Calculated properties

compound & space group & case & method & remark & result & observed \\
\hline
Si$_3$C$_2$Ge & Pmm2 & biaxially strained by -0.8% in the (010) plane & DFT (PBEsol) & - & density of states within about 0.4 eV of the Fermi level 0.137 states/eV per atom & - \\
ZrTa5N6 & C2/m & - & DFT (PBEsol) & - & density of states within about 0.4 eV of the Fermi level 0.401 states/eV per atom & - \\
HfTi$_2$VO$_8$ & P2 & +2% uniaxial deformation along [010] & DFT (LDA) & doubtful & density of states within about 0.4 eV of the Fermi level 0.278 states/eV per atom; spin polarisation near the Fermi level 79.52 % & - \\
In$_4$SeS & P3m1 & - & rev-vdW-DF2 & - & density of states within about 0.4 eV of the Fermi level 0.285 states/eV per atom & - \\
Mo3ReS4Te4 & Pm & - & optB86b-vdW & - & density of states within about 0.4 eV of the Fermi level 0.346 states/eV per atom & - \\
L12 MnZn$_3$ & - & AFM, alternating (111) planes & DFT (PBEsol) & - & density of states within about 0.4 eV of the Fermi level 0.703 states/eV per atom; largest spin moment on one atom 2.756 μB & MnZn3 (α): ordered moment 2.5 μB (for Mn, neutron diffraction) \\
Ga$_2$AlB$_3$As$_6$ & P3m1 & - & DFT (PBE) & - & density of states within about 0.4 eV of the Fermi level 0.396 states/eV per atom & - \\
CuCd2Zn5O8 & P3m1 & - & DFT (PBEsol) & - & density of states within about 0.4 eV of the Fermi level 0.215 states/eV per atom; spin polarisation near the Fermi level -25.13 %; largest spin moment on one atom 0.279 μB & - \\
Ca$_2$Cu$_6$P$_5$ & I4/mmm & biaxially strained by -1% in the (001) plane & PBE+D3(BJ) & - & density of states within about 0.4 eV of the Fermi level 0.212 states/eV per atom & - \\
Pt$_2$SSe$_3$ & P2/m & under uniaxial strain of -4.5% in the [010] direction, other dimensions fixed & PBE+D3(BJ) & doubtful: the average over energy may be far from the value at the Fermi level itself, and can even change the other way & density of states within about 0.4 eV of the Fermi level 0.243 states/eV per atom & - \\
dititanium carbide (Ti$_2$C) & Fd$\bar{3}$m & under biaxial strain of -3% in the (001) plane, other dimensions fixed & DFT (LDA) & - & density of states within about 0.4 eV of the Fermi level 0.554 states/eV per atom & - \\
Ca5Ge3H & I4/mcm & - & PBE+D3(BJ) & doubtful & density of states within about 0.4 eV of the Fermi level 0.420 states/eV per atom & - \\
Ru$_2$CoSn & P4/mmm & - & DFT (PBEsol) & - & density of states within about 0.4 eV of the Fermi level 1.300 states/eV per atom; spin polarisation near the Fermi level -24.45 %; largest spin moment on one atom 1.914 μB; energy relative to the Fm-3m order 59.35 meV/atom & - \\
TaP$_4$ & P4/mmm & - & DFT (LDA) & doubtful & density of states within about 0.4 eV of the Fermi level 0.356 states/eV per atom & - \\
Nb2W2S7Se & P3m1 & +3% uniaxial strain along [1-100], other dimensions held & MS2 & doubtful & density of states within about 0.4 eV of the Fermi level 0.351 states/eV per atom & - \\
TaNb$_2$WO$_8$ & P$\bar{1}$ & -2% uniaxial deformation along [010] & vdW-DF2 & - & density of states within about 0.4 eV of the Fermi level 0.423 states/eV per atom & - \\
skutterudite NiSb$_3$ & - & biaxially strained by -1.5% in the (110) plane & DFT (PBE) & - & density of states within about 0.4 eV of the Fermi level 0.518 states/eV per atom; energy relative to the unstrained cell 4.426 meV/atom; mean in-plane stress, positive in tension -1.926 GPa & - \\
Hf$_3$Ta$_3$Al$_2$C$_4$ & P3m1 & - & r2SCAN+rVV10+SOC & - & density of states within about 0.4 eV of the Fermi level 0.276 states/eV per atom & - \\
PtCoSi$_4$ & R$\bar{3}$m & under 16 GPa & DFT (PBE) & - & density of states within about 0.4 eV of the Fermi level 0.205 states/eV per atom & - \\
WV2ReS8 & P-6m2 & [1-100]–[0001] shear strain: +1.5% & PBE+D3(BJ) & - & density of states within about 0.4 eV of the Fermi level 0.500 states/eV per atom; spin polarisation near the Fermi level -6.04 %; largest spin moment on one atom 0.472 μB; energy relative to the unstrained cell 0.238 meV/atom; shear stress 0.304 GPa & - \\
Mg2Pt2TlHgSi2 & P3m1 & +2.4% biaxial strain in the (0001) plane & DFT (PBE) & - & density of states within about 0.4 eV of the Fermi level 0.311 states/eV per atom; mean in-plane stress, positive in tension 3.533 GPa & - \\
Co$_6$ZrSiGe$_5$ & P$\bar{6}$m2 & - & DFT (PBE) & - & density of states within about 0.4 eV of the Fermi level 0.703 states/eV per atom & - \\
Ce$_2$Ru$_3$Pt$_3$B$_4$ & P6/mmm & +0.75% uniaxial deformation along [0001] & DFT (PBEsol) & doubtful & density of states within about 0.4 eV of the Fermi level 0.998 states/eV per atom; spin polarisation near the Fermi level 17.21 %; largest spin moment on one atom 0.280 μB & - \\
Ni$_6$Li$_6$Zn$_2$SnGe & Fmm2 & - & DFT (LDA) & - & density of states within about 0.4 eV of the Fermi level 0.557 states/eV per atom & - \\